Relaxed structures from a DFT study of the etch step (*O)3Si(NH2) + HF(g) → (*O)2SiF(NH2) + *OH (HF breaking the Si-O back bond, with a neighbouring group of the surface as the proton's relay) on α-cristobalite SiO2(101) with 4.9 NH2 per nm²

They can include metastable forms, forms that only their symmetry keeps from distorting, and reference structures, such as a clean host or a free molecule. Many lattices were held, and may come from another functional. Learned potentials proposed many of the starting structures, and made any amorphous part.

A slab (1 F, 25 H, 8 N, 56 O and 32 Si atoms), relaxed in r2SCAN+rVV10 with the first 40 atoms held:
122
Lattice="12.8567 0 0 -2.0524 12.6918 0 0 0 25" pbc="T T F"
H 7.08 2.814 6
H 3.353 5.987 6
H -0.375 9.16 6
H 8.755 12.333 6
H 1.73 0.184 6.474
H 10.859 3.357 6.474
H 7.132 6.53 6.474
H 3.405 9.703 6.474
O 5.86 1.102 7.332
O 2.133 4.275 7.332
O 11.262 7.448 7.332
O 7.535 10.621 7.332
Si 6.589 2.542 7.355
Si 2.862 5.715 7.355
Si -0.866 8.888 7.355
Si 8.264 12.061 7.355
Si 2.254 0.295 7.843
O 9.267 0.518 7.774
Si 11.383 3.467 7.843
O 5.539 3.691 7.774
Si 7.656 6.64 7.843
O 1.812 6.864 7.774
Si 3.929 9.813 7.843
O 10.941 10.037 7.774
O 0 2.816 7.898
O 9.129 5.989 7.898
O 5.402 9.162 7.898
O 1.675 12.335 7.898
Si 5.232 0.017 8.345
O 2.383 1.84 8.29
Si 1.505 3.19 8.345
O 11.512 5.013 8.29
Si 10.634 6.363 8.345
O 7.785 8.186 8.29
Si 6.907 9.536 8.345
O 4.058 11.358 8.29
O 7.806 2.577 8.414
O 4.078 5.75 8.414
O 0.351 8.923 8.414
O 9.481 12.096 8.414
Si 9.106 1.721 8.848
Si 5.374 4.89 8.84
Si 10.778 11.24 8.847
O 10.408 2.678 8.866
O 6.678 5.847 8.87
Si 1.65 8.064 8.85
O 2.957 9.016 8.868
O -0.773 12.192 8.867
O 5.278 0.645 9.833
O 1.554 3.827 9.823
O 10.667 7.007 9.828
O 6.918 10.144 9.843
O 8.925 1.151 10.347
O 5.147 4.276 10.315
O 1.465 7.466 10.341
O 10.547 10.673 10.338
Si 4.697 0.398 11.32
O 0.206 2.158 11.328
Si 0.975 3.581 11.304
O 9.298 5.328 11.289
Si 10.09 6.736 11.306
Si 6.368 9.951 11.344
O 1.861 11.676 11.319
O 5.618 8.518 11.453
O 3.681 1.599 11.692
O -0.059 4.77 11.655
O 9.062 7.909 11.728
O 5.337 11.13 11.712
Si 9.515 1.329 11.844
Si 5.775 4.427 11.791
Si 2.032 7.648 11.845
O -0.206 10.18 11.845
Si -1.675 10.832 11.819
O 7.248 3.773 11.851
O 10.981 0.665 11.961
O 3.506 6.982 11.979
O 5.925 5.996 12.18
O 2.173 9.201 12.246
O 9.656 2.887 12.275
Si 8.739 4.217 12.322
O -1.555 12.378 12.282
O 5.896 0.427 12.407
Si 12.503 1.062 12.381
O 2.178 3.621 12.381
O 11.281 6.743 12.397
Si 5.03 7.33 12.361
O 7.602 10.003 12.389
Si 1.292 10.561 12.357
Si 3.476 2.753 12.823
Si -0.253 5.897 12.808
Si 8.886 9.109 12.8
O 10.205 10.044 12.843
Si 5.171 12.288 12.848
O 8.5 0.599 12.862
O 4.805 3.693 12.851
O 1.045 6.866 12.861
N -0.148 1.71 13.945
N 8.832 4.879 13.901
H 8.338 5.756 14.033
N 5.12 7.808 14.04
N 1.353 11.08 13.957
H -0.336 2.7 14.083
H 1.127 12.022 14.232
N -0.495 5.177 14.332
H 6.052 8.166 14.265
N 8.534 8.421 14.336
N 3.183 2.195 14.392
N 5.108 11.625 14.396
H 2.244 1.88 14.603
H 11.401 5.112 14.647
H 4.979 7.001 14.645
H 1.923 10.578 14.623
H 12.375 1.177 14.736
H 8.6 4.255 14.664
H 9.27 7.828 14.708
H 4.104 8.759 14.651
H 4.398 10.968 14.696
H 3.893 1.73 14.934
H 0.135 5.392 15.089
H 8.293 9.098 15.052
F 3.463 9.337 15.172
H 5.53 12.115 15.168

A slab (1 F, 25 H, 8 N, 56 O and 32 Si atoms), relaxed in r2SCAN+rVV10 with the first 40 atoms held:
122
Lattice="12.8567 0 0 -2.0524 12.6918 0 0 0 25" pbc="T T F"
H 7.08 2.814 6
H 3.353 5.987 6
H -0.375 9.16 6
H 8.755 12.333 6
H 1.73 0.184 6.474
H 10.859 3.357 6.474
H 7.132 6.53 6.474
H 3.405 9.703 6.474
O 5.86 1.102 7.332
O 2.133 4.275 7.332
O 11.262 7.448 7.332
O 7.535 10.621 7.332
Si 6.589 2.542 7.355
Si 2.862 5.715 7.355
Si -0.866 8.888 7.355
Si 8.264 12.061 7.355
Si 2.254 0.295 7.843
O 9.267 0.518 7.774
Si 11.383 3.467 7.843
O 5.539 3.691 7.774
Si 7.656 6.64 7.843
O 1.812 6.864 7.774
Si 3.929 9.813 7.843
O 10.941 10.037 7.774
O 0 2.816 7.898
O 9.129 5.989 7.898
O 5.402 9.162 7.898
O 1.675 12.335 7.898
Si 5.232 0.017 8.345
O 2.383 1.84 8.29
Si 1.505 3.19 8.345
O 11.512 5.013 8.29
Si 10.634 6.363 8.345
O 7.785 8.186 8.29
Si 6.907 9.536 8.345
O 4.058 11.358 8.29
O 7.806 2.577 8.414
O 4.078 5.75 8.414
O 0.351 8.923 8.414
O 9.481 12.096 8.414
Si 5.377 4.895 8.842
Si 1.646 8.065 8.843
Si 10.774 11.241 8.846
Si 9.105 1.717 8.852
O 10.407 2.678 8.863
O 6.681 5.85 8.872
O 2.961 9.005 8.872
O -0.772 12.187 8.868
O 1.537 3.794 9.838
O 10.658 6.987 9.838
O 7.001 10.191 9.814
O 5.298 0.593 9.861
O 8.895 1.132 10.328
O 1.41 7.456 10.324
O 10.521 10.664 10.333
O 5.143 4.367 10.351
O 5.655 8.47 11.196
O 0.185 2.058 11.31
Si 0.951 3.482 11.307
O 9.381 5.202 11.283
Si 10.114 6.638 11.313
Si 6.413 9.935 11.281
O 1.907 11.583 11.314
Si 4.743 0.314 11.366
O 3.716 1.529 11.707
O -0.097 4.653 11.685
O 5.429 11.08 11.736
Si 5.741 4.461 11.845
Si 1.962 7.615 11.826
O 9.034 7.744 11.787
O -0.247 10.168 11.847
Si -1.728 10.786 11.824
Si 9.405 1.213 11.863
O 7.221 3.848 11.897
O 3.48 7.017 11.901
O 10.907 0.591 11.952
Si 5.003 7.388 12.162
O 9.573 2.774 12.327
Si 8.752 4.15 12.345
O 5.852 6.039 12.332
O 2.07 9.136 12.306
Si 12.415 1.006 12.379
O 2.154 3.521 12.383
O 11.316 6.688 12.39
O 7.579 9.832 12.394
Si 1.247 10.54 12.37
O -1.645 12.311 12.354
O 5.864 0.321 12.524
O 8.387 0.472 12.815
Si 3.472 2.682 12.824
Si -0.254 5.801 12.818
O 1.075 6.733 12.846
Si 8.877 8.977 12.816
O 10.181 9.927 12.822
O 4.761 3.686 12.854
Si 5.059 12.047 13.048
F 3.889 10.707 13.516
H 4.567 9.238 13.672
N 5.044 8.284 13.769
N -0.252 1.694 13.931
N 8.88 4.836 13.919
H -0.409 2.695 14.033
N 1.125 11.101 13.971
H 8.328 5.677 14.057
H 6.017 8.447 14.064
H 0.411 11.799 14.136
N 3.181 2.144 14.405
N -0.515 5.122 14.354
N 8.501 8.348 14.377
H 2.002 11.381 14.389
H 4.574 7.779 14.519
H 2.232 1.831 14.582
H 12.195 1.206 14.715
H 8.671 4.192 14.673
H 11.38 5.078 14.669
H 9.172 7.674 14.732
N 5.545 11.874 14.696
H 3.859 1.548 14.857
H 0.13 5.291 15.11
H 8.386 9.064 15.087
H 6.201 12.534 15.08
H 4.944 11.455 15.385

A slab (1 F, 25 H, 8 N, 56 O and 32 Si atoms), relaxed in r2SCAN+rVV10 with the first 40 atoms held:
122
Lattice="12.8567 0 0 -2.0524 12.6918 0 0 0 25" pbc="T T F"
H 7.08 2.814 6
H 3.353 5.987 6
H -0.375 9.16 6
H 8.755 12.333 6
H 1.73 0.184 6.474
H 10.859 3.357 6.474
H 7.132 6.53 6.474
H 3.405 9.703 6.474
O 5.86 1.102 7.332
O 2.133 4.275 7.332
O 11.262 7.448 7.332
O 7.535 10.621 7.332
Si 6.589 2.542 7.355
Si 2.862 5.715 7.355
Si -0.866 8.888 7.355
Si 8.264 12.061 7.355
Si 2.254 0.295 7.843
O 9.267 0.518 7.774
Si 11.383 3.467 7.843
O 5.539 3.691 7.774
Si 7.656 6.64 7.843
O 1.812 6.864 7.774
Si 3.929 9.813 7.843
O 10.941 10.037 7.774
O 0 2.816 7.898
O 9.129 5.989 7.898
O 5.402 9.162 7.898
O 1.675 12.335 7.898
Si 5.232 0.017 8.345
O 2.383 1.84 8.29
Si 1.505 3.19 8.345
O 11.512 5.013 8.29
Si 10.634 6.363 8.345
O 7.785 8.186 8.29
Si 6.907 9.536 8.345
O 4.058 11.358 8.29
O 7.806 2.577 8.414
O 4.078 5.75 8.414
O 0.351 8.923 8.414
O 9.481 12.096 8.414
Si 5.377 4.895 8.844
Si 1.645 8.065 8.843
Si 10.774 11.24 8.846
Si 9.105 1.717 8.852
O 10.407 2.677 8.863
O 6.681 5.85 8.872
O 2.961 9.005 8.873
O -0.773 12.187 8.868
O 1.539 3.797 9.837
O 10.657 6.984 9.84
O 6.997 10.193 9.814
O 5.299 0.592 9.862
O 8.896 1.133 10.328
O 1.406 7.457 10.323
O 10.522 10.661 10.332
O 5.145 4.37 10.354
O 5.68 8.452 11.199
O 0.198 2.046 11.301
Si 0.956 3.475 11.304
O 9.395 5.19 11.287
Si 10.122 6.63 11.316
Si 6.422 9.925 11.284
O 1.926 11.57 11.318
Si 4.752 0.307 11.369
O 3.717 1.513 11.715
O -0.096 4.639 11.689
Si 5.743 4.457 11.849
Si 1.967 7.609 11.823
O 9.039 7.731 11.796
O -0.236 10.164 11.833
Si -1.719 10.777 11.82
O 5.421 11.048 11.753
O 10.916 0.589 11.942
Si 9.411 1.204 11.861
O 7.226 3.849 11.895
O 3.486 7.014 11.882
Si 5.006 7.382 12.163
O 9.57 2.761 12.338
Si 8.757 4.143 12.349
O 5.848 6.031 12.349
O 2.076 9.127 12.314
Si 12.424 0.998 12.372
O 2.16 3.515 12.379
O 11.327 6.683 12.388
O 7.598 9.835 12.388
Si 1.254 10.532 12.371
O -1.64 12.301 12.354
O 5.879 0.318 12.521
O 8.401 0.446 12.808
Si 3.475 2.673 12.825
Si -0.246 5.792 12.819
O 1.087 6.719 12.842
Si 8.887 8.972 12.818
O 10.199 9.91 12.821
O 4.768 3.67 12.853
Si 5.064 12.036 13.053
F 3.875 10.716 13.537
H 4.545 9.241 13.662
N 5.022 8.287 13.766
N -0.245 1.691 13.924
N 8.886 4.828 13.923
H -0.398 2.692 14.023
N 1.112 11.094 13.97
H 8.337 5.671 14.063
H 5.989 8.453 14.075
H 0.384 11.779 14.129
N 3.177 2.146 14.409
N -0.501 5.116 14.357
N 8.504 8.352 14.381
H 1.98 11.384 14.401
H 4.541 7.785 14.511
H 2.228 1.834 14.583
H 12.191 1.208 14.706
H 8.679 4.184 14.678
H 11.396 5.069 14.676
H 9.176 7.684 14.744
N 5.558 11.866 14.699
H 3.853 1.552 14.868
H 0.146 5.289 15.11
H 8.38 9.072 15.085
H 6.225 12.521 15.073
H 4.955 11.461 15.395

A slab (1 F, 25 H, 8 N, 56 O and 32 Si atoms), relaxed in r2SCAN+rVV10 with the first 40 atoms held:
122
Lattice="12.8567 0 0 -2.0524 12.6918 0 0 0 25" pbc="T T F"
H 7.08 2.814 6
H 3.353 5.987 6
H -0.375 9.16 6
H 8.755 12.333 6
H 1.73 0.184 6.474
H 10.859 3.357 6.474
H 7.132 6.53 6.474
H 3.405 9.703 6.474
O 5.86 1.102 7.332
O 2.133 4.275 7.332
O 11.262 7.448 7.332
O 7.535 10.621 7.332
Si 6.589 2.542 7.355
Si 2.862 5.715 7.355
Si -0.866 8.888 7.355
Si 8.264 12.061 7.355
Si 2.254 0.295 7.843
O 9.267 0.518 7.774
Si 11.383 3.467 7.843
O 5.539 3.691 7.774
Si 7.656 6.64 7.843
O 1.812 6.864 7.774
Si 3.929 9.813 7.843
O 10.941 10.037 7.774
O 0 2.816 7.898
O 9.129 5.989 7.898
O 5.402 9.162 7.898
O 1.675 12.335 7.898
Si 5.232 0.017 8.345
O 2.383 1.84 8.29
Si 1.505 3.19 8.345
O 11.512 5.013 8.29
Si 10.634 6.363 8.345
O 7.785 8.186 8.29
Si 6.907 9.536 8.345
O 4.058 11.358 8.29
O 7.806 2.577 8.414
O 4.078 5.75 8.414
O 0.351 8.923 8.414
O 9.481 12.096 8.414
Si 5.376 4.892 8.844
Si 1.651 8.067 8.849
Si 10.78 11.241 8.846
Si 9.104 1.719 8.852
O 10.408 2.675 8.866
O 6.684 5.839 8.868
O 2.958 9.015 8.867
O -0.772 12.194 8.867
O 5.265 0.657 9.827
O 1.546 3.812 9.83
O 10.669 6.99 9.834
O 6.929 10.158 9.838
O 5.147 4.298 10.329
O 1.45 7.498 10.349
O 10.574 10.672 10.341
O 8.904 1.152 10.35
O 5.844 8.208 11.247
Si 4.638 0.387 11.284
O 0.121 2.178 11.328
Si 0.938 3.574 11.3
O 9.265 5.344 11.318
Si 10.082 6.742 11.312
Si 6.337 9.76 11.285
O 1.898 11.618 11.291
O 3.529 1.52 11.616
O -0.065 4.791 11.639
O 5.087 10.737 11.615
O 9.078 7.937 11.709
Si 5.742 4.366 11.825
Si 2.043 7.654 11.845
Si -1.71 10.861 11.841
Si 9.467 1.323 11.854
O 7.232 3.737 11.882
O 3.522 7.01 11.934
O 10.921 0.64 11.999
O -0.236 10.217 11.952
O 9.641 2.886 12.269
Si 8.722 4.214 12.339
Si 5.062 7.302 12.342
O 2.158 9.203 12.302
O -1.589 12.413 12.283
O 5.803 0.53 12.391
Si 12.44 1.078 12.389
O 2.133 3.579 12.392
O 5.838 5.878 12.379
O 11.275 6.749 12.404
O 7.512 9.937 12.396
H 4.556 10.429 12.361
Si 1.287 10.57 12.379
Si 3.4 2.65 12.787
O 4.788 3.505 12.81
Si -0.253 5.907 12.802
Si 8.844 9.112 12.795
O 10.129 10.101 12.84
O 8.438 0.613 12.876
O 1.059 6.86 12.86
Si 6.954 0.507 13.496
N 5.088 8.144 13.82
N 8.819 4.855 13.925
N -0.211 1.732 13.951
N 1.375 11.157 13.972
H -0.388 2.726 14.08
H 8.315 5.725 14.076
H 1.042 12.1 14.141
H 5.992 8.313 14.244
N 3.149 2.053 14.344
H 6.179 2.568 14.326
N -0.497 5.179 14.322
N 8.56 8.389 14.327
F 4.872 11.809 14.279
H 4.397 7.928 14.523
H 2.238 11.005 14.477
H 2.213 1.81 14.639
H 11.403 5.131 14.65
H 12.291 1.209 14.741
N 6.558 1.688 14.653
H 8.6 4.214 14.677
H 9.332 7.826 14.67
H 3.894 1.698 14.923
H 0.155 5.343 15.072
H 8.297 9.033 15.064
H 7.116 1.802 15.485

A slab (1 F, 25 H, 8 N, 56 O and 32 Si atoms), relaxed in r2SCAN+rVV10 with the first 40 atoms held:
122
Lattice="12.8567 0 0 -2.0524 12.6918 0 0 0 25" pbc="T T F"
H 7.08 2.814 6
H 3.353 5.987 6
H -0.375 9.16 6
H 8.755 12.333 6
H 1.73 0.184 6.474
H 10.859 3.357 6.474
H 7.132 6.53 6.474
H 3.405 9.703 6.474
O 5.86 1.102 7.332
O 2.133 4.275 7.332
O 11.262 7.448 7.332
O 7.535 10.621 7.332
Si 6.589 2.542 7.355
Si 2.862 5.715 7.355
Si -0.866 8.888 7.355
Si 8.264 12.061 7.355
Si 2.254 0.295 7.843
O 9.267 0.518 7.774
Si 11.383 3.467 7.843
O 5.539 3.691 7.774
Si 7.656 6.64 7.843
O 1.812 6.864 7.774
Si 3.929 9.813 7.843
O 10.941 10.037 7.774
O 0 2.816 7.898
O 9.129 5.989 7.898
O 5.402 9.162 7.898
O 1.675 12.335 7.898
Si 5.232 0.017 8.345
O 2.383 1.84 8.29
Si 1.505 3.19 8.345
O 11.512 5.013 8.29
Si 10.634 6.363 8.345
O 7.785 8.186 8.29
Si 6.907 9.536 8.345
O 4.058 11.358 8.29
O 7.806 2.577 8.414
O 4.078 5.75 8.414
O 0.351 8.923 8.414
O 9.481 12.096 8.414
Si 5.376 4.892 8.844
Si 1.65 8.067 8.85
Si 10.78 11.241 8.846
Si 9.103 1.719 8.851
O 10.408 2.675 8.866
O 6.684 5.839 8.868
O 2.958 9.015 8.867
O -0.772 12.193 8.867
O 5.278 0.651 9.828
O 1.545 3.811 9.832
O 10.669 6.99 9.834
O 6.926 10.156 9.839
O 8.902 1.153 10.35
O 5.146 4.303 10.332
O 10.57 10.671 10.34
O 1.447 7.501 10.351
Si 4.645 0.381 11.281
O 0.123 2.165 11.32
Si 0.938 3.562 11.301
O 9.275 5.331 11.313
Si 10.085 6.733 11.311
O 5.849 8.203 11.25
Si 6.341 9.755 11.288
O 1.902 11.614 11.29
O 3.535 1.52 11.59
O -0.065 4.776 11.649
O 5.09 10.729 11.626
O 9.075 7.921 11.715
Si 5.738 4.368 11.829
Si 2.04 7.653 11.848
Si -1.707 10.854 11.838
Si 9.465 1.314 11.854
O 7.229 3.741 11.885
O 3.521 7.013 11.93
O -0.231 10.214 11.937
O 10.921 0.634 11.993
O 9.633 2.876 12.281
Si 8.723 4.21 12.34
Si 5.059 7.303 12.345
O 2.151 9.198 12.317
O -1.591 12.404 12.286
O 5.801 0.533 12.396
Si 12.441 1.07 12.386
O 2.132 3.56 12.395
O 5.83 5.876 12.392
O 11.281 6.743 12.4
O 7.52 9.932 12.394
H 4.574 10.428 12.385
Si 1.286 10.572 12.382
Si 3.405 2.631 12.775
O 4.785 3.501 12.811
Si -0.251 5.899 12.805
Si 8.848 9.103 12.796
O 10.137 10.084 12.837
O 8.44 0.591 12.87
O 1.063 6.848 12.862
Si 6.957 0.507 13.496
N 5.079 8.151 13.82
N -0.213 1.733 13.944
N 8.823 4.863 13.922
N 1.369 11.177 13.966
H -0.4 2.725 14.071
H 8.324 5.736 14.067
H 1.107 12.147 14.114
N 3.165 1.959 14.304
H 6.222 2.589 14.296
N -0.5 5.178 14.328
H 5.98 8.314 14.253
N 8.56 8.388 14.332
F 4.865 11.817 14.293
H 4.376 7.949 14.516
H 2.2 10.963 14.501
N 6.585 1.709 14.641
H 11.396 5.129 14.646
H 12.301 1.208 14.737
H 2.229 1.85 14.667
H 8.606 4.228 14.68
H 9.331 7.829 14.681
H 3.912 1.794 14.959
H 0.139 5.368 15.085
H 8.296 9.04 15.063
H 7.163 1.834 15.458

A slab (1 F, 25 H, 8 N, 56 O and 32 Si atoms), relaxed in r2SCAN+rVV10 with the first 40 atoms held:
122
Lattice="12.8567 0 0 -2.0524 12.6918 0 0 0 25" pbc="T T F"
H 7.08 2.814 6
H 3.353 5.987 6
H -0.375 9.16 6
H 8.755 12.333 6
H 1.73 0.184 6.474
H 10.859 3.357 6.474
H 7.132 6.53 6.474
H 3.405 9.703 6.474
O 5.86 1.102 7.332
O 2.133 4.275 7.332
O 11.262 7.448 7.332
O 7.535 10.621 7.332
Si 6.589 2.542 7.355
Si 2.862 5.715 7.355
Si -0.866 8.888 7.355
Si 8.264 12.061 7.355
Si 2.254 0.295 7.843
O 9.267 0.518 7.774
Si 11.383 3.467 7.843
O 5.539 3.691 7.774
Si 7.656 6.64 7.843
O 1.812 6.864 7.774
Si 3.929 9.813 7.843
O 10.941 10.037 7.774
O 0 2.816 7.898
O 9.129 5.989 7.898
O 5.402 9.162 7.898
O 1.675 12.335 7.898
Si 5.232 0.017 8.345
O 2.383 1.84 8.29
Si 1.505 3.19 8.345
O 11.512 5.013 8.29
Si 10.634 6.363 8.345
O 7.785 8.186 8.29
Si 6.907 9.536 8.345
O 4.058 11.358 8.29
O 7.806 2.577 8.414
O 4.078 5.75 8.414
O 0.351 8.923 8.414
O 9.481 12.096 8.414
Si 9.107 1.721 8.848
Si 5.378 4.895 8.85
O 10.41 2.676 8.867
O 6.683 5.847 8.868
Si 1.647 8.063 8.851
O 2.953 9.018 8.867
Si 10.776 11.236 8.851
O -0.773 12.19 8.869
O 5.243 0.628 9.847
O 1.541 3.839 9.818
O 10.677 7.006 9.821
O 6.953 10.17 9.826
O 8.914 1.152 10.344
O 1.437 7.471 10.34
O 10.552 10.653 10.34
O 5.183 4.331 10.354
Si 4.685 0.379 11.341
O 0.209 2.16 11.325
Si 0.947 3.597 11.291
O 9.305 5.354 11.322
Si 10.082 6.772 11.296
O 5.556 8.531 11.319
Si 6.354 9.939 11.301
O 1.882 11.647 11.399
O 9.053 7.965 11.643
O 3.649 1.568 11.728
O -0.1 4.77 11.651
O 5.358 11.152 11.66
Si 9.495 1.334 11.844
Si 2.02 7.645 11.84
Si -1.713 10.813 11.838
Si 5.769 4.518 11.851
O 3.496 6.994 11.939
O -0.253 10.133 11.918
O 10.97 0.691 11.965
O 7.233 3.86 11.976
O 9.611 2.889 12.275
O 2.172 3.655 12.35
O 5.879 6.07 12.295
O 2.134 9.195 12.266
O -1.585 12.367 12.26
O 5.884 0.437 12.425
Si 12.498 1.061 12.371
Si 8.758 4.26 12.382
O 11.285 6.797 12.375
Si 5 7.432 12.37
O 7.545 9.95 12.394
Si 1.24 10.549 12.405
Si 3.467 2.785 12.77
Si -0.279 5.912 12.796
Si 8.854 9.084 12.803
Si 5.153 12.273 12.818
O 8.502 0.559 12.853
O 4.765 3.739 12.864
O 1.041 6.851 12.863
O 10.158 10.045 12.874
N -0.109 1.695 13.938
N 8.976 4.907 13.946
N 5.168 8.094 13.937
N 1.152 11.183 13.967
H -0.312 2.681 14.09
H 8.787 5.899 14.08
H 4.833 9.049 14.06
N -0.526 5.172 14.314
N 8.596 8.341 14.316
N 4.896 11.534 14.329
H 2.288 1.676 14.395
N 3.203 2.136 14.367
H 1.898 11.719 14.393
H 11.349 5.023 14.538
H 7.619 8.245 14.578
H 12.423 1.151 14.726
H 8.62 4.378 14.731
H 4.85 7.528 14.713
H 0.641 10.672 14.672
H 5.726 11.281 14.85
H 4.243 12.025 14.934
H 4.178 1.171 14.96
H 3.164 2.88 15.061
H -0.036 5.555 15.11
H 9.163 8.617 15.102
F 4.78 0.508 15.444

A slab (1 F, 25 H, 8 N, 56 O and 32 Si atoms), relaxed in r2SCAN+rVV10 with the first 40 atoms held:
122
Lattice="12.8567 0 0 -2.0524 12.6918 0 0 0 25" pbc="T T F"
H 7.08 2.814 6
H 3.353 5.987 6
H -0.375 9.16 6
H 8.755 12.333 6
H 1.73 0.184 6.474
H 10.859 3.357 6.474
H 7.132 6.53 6.474
H 3.405 9.703 6.474
O 5.86 1.102 7.332
O 2.133 4.275 7.332
O 11.262 7.448 7.332
O 7.535 10.621 7.332
Si 6.589 2.542 7.355
Si 2.862 5.715 7.355
Si -0.866 8.888 7.355
Si 8.264 12.061 7.355
Si 2.254 0.295 7.843
O 9.267 0.518 7.774
Si 11.383 3.467 7.843
O 5.539 3.691 7.774
Si 7.656 6.64 7.843
O 1.812 6.864 7.774
Si 3.929 9.813 7.843
O 10.941 10.037 7.774
O 0 2.816 7.898
O 9.129 5.989 7.898
O 5.402 9.162 7.898
O 1.675 12.335 7.898
Si 5.232 0.017 8.345
O 2.383 1.84 8.29
Si 1.505 3.19 8.345
O 11.512 5.013 8.29
Si 10.634 6.363 8.345
O 7.785 8.186 8.29
Si 6.907 9.536 8.345
O 4.058 11.358 8.29
O 7.806 2.577 8.414
O 4.078 5.75 8.414
O 0.351 8.923 8.414
O 9.481 12.096 8.414
Si 9.106 1.722 8.845
Si 1.648 8.064 8.849
Si 10.776 11.239 8.849
O 10.41 2.676 8.865
Si 5.377 4.892 8.851
O 6.681 5.847 8.867
O 2.953 9.02 8.869
O -0.77 12.187 8.869
O 5.297 0.627 9.839
O 1.549 3.823 9.826
O 10.678 7.008 9.82
O 6.91 10.157 9.836
O 8.915 1.147 10.338
O 5.175 4.313 10.346
O 1.432 7.489 10.343
O 10.544 10.676 10.347
Si 4.689 0.402 11.311
O 0.188 2.156 11.324
Si 0.957 3.58 11.303
O 9.275 5.369 11.308
Si 10.074 6.774 11.293
Si 6.33 9.948 11.327
O 1.845 11.676 11.329
O 5.542 8.536 11.393
O 3.665 1.608 11.624
O 9.063 7.982 11.64
O -0.072 4.774 11.652
O 5.331 11.16 11.699
Si 9.492 1.348 11.835
Si 5.758 4.479 11.847
Si 2.015 7.649 11.844
Si -1.743 10.836 11.849
O 3.488 7.008 11.943
O -0.272 10.167 11.937
O 10.955 0.678 11.972
O 7.231 3.832 11.959
O 9.631 2.907 12.244
O 5.873 6.035 12.276
O 2.121 9.214 12.266
Si 1.241 10.565 12.325
O -1.597 12.38 12.309
Si 12.473 1.079 12.389
O 2.156 3.594 12.388
Si 8.748 4.26 12.363
O 11.273 6.776 12.376
Si 4.999 7.395 12.406
O 7.552 9.973 12.384
O 5.834 0.389 12.451
O 8.477 0.614 12.846
Si 3.467 2.726 12.791
Si -0.278 5.909 12.799
Si 8.841 9.092 12.805
O 4.769 3.692 12.863
O 1.025 6.873 12.864
O 10.152 10.051 12.888
Si 5.154 12.3 12.857
N -0.172 1.739 13.948
N 8.954 4.906 13.93
N 5.163 7.937 14.017
N 1.306 11.18 13.961
H 1.485 12.185 14.039
H -0.336 2.737 14.066
H 8.737 5.891 14.067
N 3.231 1.956 14.294
N -0.528 5.177 14.317
N 8.563 8.348 14.312
H 4.598 8.737 14.295
N 5.055 11.75 14.444
H 0.445 11.003 14.473
H 2.262 1.875 14.586
H 11.353 5.07 14.578
H 7.588 8.295 14.591
H 12.3 1.235 14.735
H 8.613 4.365 14.713
H 5.039 7.215 14.717
H 2.329 10.386 14.753
H 4.345 11.11 14.781
H 5.919 11.635 14.951
H 3.831 2.199 15.068
H 0.033 5.479 15.099
H 9.165 8.558 15.093
F 3.009 9.85 15.271

A slab (1 F, 25 H, 8 N, 56 O and 32 Si atoms), relaxed in r2SCAN+rVV10 with the first 40 atoms held:
122
Lattice="12.8567 0 0 -2.0524 12.6918 0 0 0 25" pbc="T T F"
H 7.08 2.814 6
H 3.353 5.987 6
H -0.375 9.16 6
H 8.755 12.333 6
H 1.73 0.184 6.474
H 10.859 3.357 6.474
H 7.132 6.53 6.474
H 3.405 9.703 6.474
O 5.86 1.102 7.332
O 2.133 4.275 7.332
O 11.262 7.448 7.332
O 7.535 10.621 7.332
Si 6.589 2.542 7.355
Si 2.862 5.715 7.355
Si -0.866 8.888 7.355
Si 8.264 12.061 7.355
Si 2.254 0.295 7.843
O 9.267 0.518 7.774
Si 11.383 3.467 7.843
O 5.539 3.691 7.774
Si 7.656 6.64 7.843
O 1.812 6.864 7.774
Si 3.929 9.813 7.843
O 10.941 10.037 7.774
O 0 2.816 7.898
O 9.129 5.989 7.898
O 5.402 9.162 7.898
O 1.675 12.335 7.898
Si 5.232 0.017 8.345
O 2.383 1.84 8.29
Si 1.505 3.19 8.345
O 11.512 5.013 8.29
Si 10.634 6.363 8.345
O 7.785 8.186 8.29
Si 6.907 9.536 8.345
O 4.058 11.358 8.29
O 7.806 2.577 8.414
O 4.078 5.75 8.414
O 0.351 8.923 8.414
O 9.481 12.096 8.414
Si 9.106 1.721 8.848
Si 5.378 4.895 8.849
O 10.41 2.676 8.866
O 6.683 5.847 8.868
Si 1.647 8.064 8.851
O 2.954 9.018 8.867
Si 10.776 11.236 8.85
O -0.773 12.19 8.869
O 5.245 0.631 9.845
O 1.541 3.839 9.819
O 10.677 7.006 9.821
O 6.953 10.167 9.828
O 8.911 1.152 10.344
O 1.435 7.474 10.34
O 10.554 10.653 10.34
O 5.183 4.33 10.353
Si 4.684 0.375 11.337
O 0.204 2.161 11.322
Si 0.945 3.596 11.291
O 9.302 5.354 11.321
Si 10.081 6.771 11.295
O 5.555 8.528 11.321
Si 6.353 9.935 11.303
O 1.887 11.639 11.382
O 9.054 7.966 11.643
O 3.645 1.56 11.725
O -0.098 4.77 11.653
O 5.36 11.15 11.662
Si 9.492 1.333 11.843
Si 2.02 7.646 11.84
Si -1.713 10.814 11.838
Si 5.766 4.516 11.851
O 3.493 6.993 11.936
O -0.253 10.137 11.926
O 10.966 0.688 11.963
O 7.232 3.86 11.978
O 9.609 2.888 12.275
O 5.875 6.067 12.299
O 2.135 9.196 12.268
O -1.588 12.369 12.26
O 5.88 0.433 12.424
Si 12.493 1.061 12.369
O 2.169 3.647 12.352
Si 8.756 4.259 12.382
O 11.283 6.795 12.375
Si 4.997 7.429 12.372
O 7.543 9.946 12.398
Si 1.244 10.552 12.401
Si 3.466 2.777 12.768
Si -0.278 5.913 12.797
Si 8.854 9.084 12.805
Si 5.15 12.271 12.818
O 8.497 0.56 12.852
O 4.762 3.733 12.861
O 1.039 6.854 12.863
O 10.157 10.046 12.874
N -0.117 1.698 13.935
N 8.977 4.907 13.945
N 5.159 8.089 13.939
N 1.157 11.202 13.957
H -0.313 2.685 14.085
H 8.78 5.897 14.079
H 4.814 9.04 14.064
N -0.526 5.177 14.316
N 8.602 8.343 14.319
N 4.888 11.534 14.329
H 2.302 1.648 14.392
N 3.209 2.126 14.366
H 1.922 11.701 14.396
H 11.35 5.029 14.544
H 7.632 8.261 14.605
H 12.407 1.158 14.723
H 8.624 4.376 14.73
H 4.843 7.518 14.712
H 0.597 10.731 14.651
H 5.714 11.259 14.846
H 4.248 12.039 14.937
H 4.19 1.171 14.955
H 3.155 2.868 15.06
H -0.027 5.55 15.11
H 9.202 8.583 15.094
F 4.801 0.517 15.443
